Computed values

We ran r2SCAN+SOC on MnPt₆In intermetallic (Fm-3m, No. 225) and found that its μ_orb of Mn (spins ∥ c) is 0.033 Bohr magnetons and its orbital magnetic moment of manganese with spins along the a axis is 0.034 Bohr magnetons.
When LaZnGe (lanthanum zinc germanide) (I4₁md, No. 109) is calculated with DFT-r2SCAN, the resistivity × MFP, worst axis is 44.4 ×10⁻¹⁶ Ω m².
We ran DFT-r2SCAN on Ti₂AuGa intermetallic (P4/mmm, No. 123) and found that its Au-site Vzz is -17.6 ×10²¹ V/m² and its EFG asymmetry parameter η at the Au site is 0.00.
When holes in WNiP2 (P63/mmc) is calculated with HSE06+SOC, the Seebeck coefficient at 900 K and a carrier concentration of 1e+18 cm⁻³ is -8 μV/K, the Seebeck coefficient at 900 K and a carrier concentration of 1e+19 cm⁻³ is -8 μV/K, the Seebeck coefficient at 900 K and a carrier concentration of 1e+20 cm⁻³ is -7 μV/K and the Seebeck coefficient at 900 K and a carrier concentration of 1e+21 cm⁻³ is -2 μV/K.
We ran DFT-r2SCAN on the 197Au Mössbauer spectrum of KNa₃Au₂As₂ (potassium sodium gold arsenide) (Pm, No. 6) and found that its Au Mössbauer ΔEQ is -5.14 mm/s, its Au-site Vzz is -47.0 ×10²¹ V/m² and its EFG asymmetry parameter η at the Au site is 0.44.
We ran r2SCAN with HSE06 band edges on a nitrogen self-interstitial (Nᵢ) in cadmium germanium nitride (CdGeN₂) (I-42d, No. 122) (atomic chemical potentials pinned by the products of host decomposition) (remark: further charges may be stable) and found that its defect formation energy of the +3 charge state for EF at the valence band edge is 0.86 eV and its defect formation energy of the +2 charge state for EF at the valence band edge is 1.11 eV.
When CrRh₆Al intermetallic (P4/mmm, No. 123) is calculated with DFT-r2SCAN, the mean spins by Hirshfeld partitioning (Cr) is 2.42 μB.
When Ag₅In₂F₁₂ (silver indium fluoride) (C2/m, No. 12) is calculated with r2SCAN shifted to the HSE06 gap, the α_direct at λ = 589 nm is 14 per μm.
We ran DFT-r2SCAN on Pt₂RhSn intermetallic (P4/mmm, No. 123) and found that its Pt-site Vzz is -15.2 ×10²¹ V/m² and its EFG asymmetry parameter η at the Pt site is 0.03.
When monolayer Bi2Te3 on Zn(10-10) is calculated with r2SCAN+rVV10 with HSE06 band edges (remark: this method failed a lab check: a barrier's change between two contacts, against spectra), the barrier height ΦBn is -0.78 eV and the barrier height ΦBp is 1.218 eV.
When Pm on Ba's site in Ba(AsF6)F (P-1) (in the growth that favours it most) is calculated with r2SCAN with HSE06 band edges, the formation energy ΔEf with the Fermi level at the center of the bandgap is 0.99 eV.
When a nickel-on-germanium substitution (Ni_Ge) in sodium orthogermanate (Na₄GeO₄) (P-1, No. 2) (optimal growth conditions for forming the defect) is calculated with r2SCAN with HSE06 band edges, the defect formation energy of the 0 charge state for EF at the valence band edge is 0.35 eV.
When the 193Ir Mössbauer spectrum of KAg₂IrBr₈ (potassium silver iridium bromide) (P-1, No. 2) is calculated with r2SCAN+rVV10, the Ir Mössbauer ΔEQ is -1.90 mm/s, the Ir-site Vzz is -12.0 ×10²¹ V/m² and the EFG asymmetry parameter η at the Ir site is 0.38.
When Sm3Ru (Pnma) is calculated with DFT-r2SCAN, the formation energy from the elements is -0.2 eV atom⁻¹.
We ran DFT-r2SCAN on NiAuSn₄ intermetallic (P2₁/c, No. 14) and found that its Au-site Vzz is 22.6 ×10²¹ V/m² and its EFG asymmetry parameter η at the Au site is 0.39.
When MgCoMn₃O₈ (magnesium cobalt manganese oxide) (Cm, No. 8) is calculated with r2SCAN+U, the formation energy relative to the convex hull is 70 meV per atom and the ρ_calc is 4.44 g/cc.